Simulation summary

[LAK on r2SCAN geometries] InGaZnO4 (amorphous, low density, 5.53 g/cm³), O atom (bonded to 2 In and 1 Ga at 1.83 to 2.11 Å), defect-free quenched configuration #7 (remark: such values missed their lab check; a learned potential made the glass): C_Q(¹⁷O) = 4.31 MHz